First-principles data

r²SCAN+rVV10 run on an O vacancy near the interface of SiO2 on Si0.75Ge0.25(001) strained to Si, 0.9 Å into the Si0.75Ge0.25 from interface 1, total charge 0, reaction: Si-Si + H2O → Si-OH + H-Si (remark: one path at one site in one model; the bonds that change differ from those named; not checked against measurements) finished: TS energy referenced to the separated reactants, neutral site and gas-phase H2O = 0.04 eV, energy of the final state with respect to the neutral site plus free H2O = -1.44 eV